Calculated properties

[PBEsol+SOC + Landauer transport] (11-26)[1-100] STGB in hcp Hf (remark: the same calculation in r2SCAN missed its lab check; a lower structure may exist): RA = 1.63 fΩ m², average probability of electron reflection = 48.4 %, G/A (Landauer) = 0.2964 ×10¹⁵ S/m²